- gaseous VOBr2, name: dibromooxovanadium: CCSD(T)//ωB97X-D3(BJ) (remark: not checked against measurements; a large triples correction) vertical ionization energy 9.59 eV, adiabatic ionization energy 9.34 eV
- gaseous CrCl2, name: chromium dichloride: r²SCAN-D4//ωB97X-D3(BJ) (remark: not checked against measurements; an electronic state is unsure) vertical ionization energy 9.49 eV, anion vertical detachment energy 2.84 eV